Calculated properties

Q: What does HSE12 give for a (001)-oriented SrCuInSe3 surface (space group P21/m, monoclinic) (17.0 Å slab)?
A: The EA is 4.38 eV.

Q: What does HLE16 give for a (010)-oriented KSnH surface (space group P21/m, monoclinic) (13.7 Å slab)?
A: The EA is 2.80 eV.

Q: What does r2SCAN+D3(BJ)-ATM give for a (001)-oriented CaZnO2 surface (space group Pnma, orthorhombic) (10.7 Å slab)?
A: The EA is 3.80 eV.

Task: estimate the HISS result for a (110)-oriented half-Heusler NbCoGe surface (18.0 Å slab).
Answer: EA 3.97 eV

Task: estimate the optPBE-vdW result for a (100)-oriented CsRb4F5 surface (space group C2/m, monoclinic) (11.6 Å slab).
Answer: EA 1.99 eV

Q: What does BEEF-vdW give for an ultrathin sheet of Cu2ZrS3 (space group P21/m, monoclinic) (2 layers thick) (remark: doubtful: the cells may differ in a second way, such as a distortion that only some of them made, so their differences needn't come from the stated change)?
A: The EA is 4.77 eV.

Q: What does PBEsol give for a (100)-oriented CaHfV2O8 surface (space group I-4m2, tetragonal) (3.5 Å slab)?
A: The EA is 4.47 eV.

Q: What does PBEsol+D3(BJ) give for the (100) surface of BaLaS2F (space group P4/nmm) (6.3 Å film)?
A: The EA is 3.55 eV.

Q: What does HISS give for an ultrathin sheet of In2Ga6Se7S (space group Cm, monoclinic) (thickness 1 layer)?
A: The EA is 3.55 eV.

Task: estimate the HSE06 result for the (11-20) surface of BaZnSi (space group P63/mmc) (6.4 Å film) (remark: doubtful).
Answer: EA 3.08 eV

Task: estimate the r2SCAN result for a (110)-oriented surface of sellaite (magnesium fluoride) (16.4 Å slab).
Answer: EA 2.35 eV

Task: estimate the PBEsol result for a (100)-oriented Li4OBr2 surface (space group I4/mmm, tetragonal) (9.7 Å slab).
Answer: EA 1.78 eV

Task: estimate the r2SCAN result for an ultrathin sheet of CoFCl (remark: doubtful: it relaxed to a cell whose proportions differ from the given one's by over 8%).
Answer: EA 5.04 eV

Task: estimate the r2SCAN result for a (100)-oriented NaBeP surface (space group P4/nmm, tetragonal) (13.1 Å slab).
Answer: EA 2.05 eV

Task: estimate the r2SCAN result for a (11-20)-oriented In3GaPSb3 surface (space group R3m, rhombohedral) (4.4 Å slab).
Answer: EA 3.68 eV

Q: What does EV93 give for the (11-20) surface of CaCu2S2 (space group P-3m1) (7.7 Å film)?
A: The EA is 2.28 eV.